First-principles data

IrGe in Pnma by derived from r2SCAN and from the RPA on formation and cohesion (on r2SCAN's orbitals) => RPA–DFT formation energy discrepancy 0.015 eV/atom